Calculated properties

With DFT-HSE06, we obtain for Fe on Ga's site next to Sn on Ga's site in wurtzite GaN (P63mc) (charge +1, spin 5/2, about Cs symmetry, nucleus: Fe with 4 N at 1.95 to 1.99 Å, part of the defect and with the most spin) (remark: transition-metal guests' couplings missed their lab check; the orbital term is left out, and may be large) a ⁵⁷Fe hyperfine coupling constant A_1 (principal values A_1, A_2, A_3 in order of increasing magnitude) of -15.1 MHz, a principal value of A(⁵⁷Fe) with the middle absolute value of -15.2 MHz, a largest-magnitude principal component of A(⁵⁷Fe) of -15.3 MHz and a core spin-polarisation part of the isotropic HFCC a_iso of ⁵⁷Fe of -27.3 MHz.